When Rb2TaF7 [Pmmn] is calculated with r2SCAN, the formation energy from the elements is -3.5 eV per atom.
We ran r2SCAN on the (100) surface of YZr3Ir2 [Fd-3m] and found that its specific surface energy is 1.6 J m⁻².
When tetragonal Th₂Hg [I4/mcm, no. 140] is calculated with r2SCAN+rVV10, the calculated density is 12.56 g/cm^3, the formation energy ΔE_cp relative to the most competing phases is -15 meV atom⁻¹, the E_coh is 4.65 eV per atom and the density of states at the Fermi energy is 1.03 per eV per atom.
When orthorhombic Pt₃GaB [Cmcm, no. 63] is calculated with r2SCAN, the net spin moment is 0.0 Bohr magnetons per atom.